DFT results

Crystal & Symmetry & System & Method & Remark & Result \\
\hline
silicon carbodiimide nitride (Si$_{2}$CN$_{4}$) & Aea2 & Gd$_{\mathrm{Si}}$ & r²SCAN with HSE06 band edges + a polaron self-interaction correction & such peaks were too low in GaN; this method missed its lab check on levels & emission peak if radiative (electron capture at charge 0) 3.55 eV \\
Al3 N4 Y1 & Cm & Cr$_{\mathrm{Y}}$, ordered phase of the alloy & r²SCAN with HSE06 band edges & such peaks were too low in GaN; this method missed its lab check on levels & emission peak if radiative (hole capture at charge 0) 1.85 eV \\
HfO2 & Pca21 & Mn on Hf's site & r²SCAN with HSE06 band edges & such peaks were too low in GaN; this method missed its lab check on levels & emission peak if radiative (electron capture at charge -1) 1.69 eV \\
HfZrO4 & P21 & C on Zr's site, an ordered alloy & r²SCAN with HSE06 band edges + a polaron self-interaction correction & such peaks were too low in GaN & emission peak if radiative (electron capture at charge +1) 3.55 eV \\